DFT results

[PBEsol+D3] MgHgZn3Se5 in R3m: CBM effective mass = 0.07 m_e
[r2SCAN+rVV10] YCd2AsO6 in R3: CBM effective mass = 0.30 m_e
[GLLB-SC] trigonal Zn6SeTe5 in P3m1: CBM effective mass = 0.13 m_e
[HSE06+D3(BJ)] rhombohedral HfSn2S3Se3 in R3: CBM effective mass = 0.47 m_e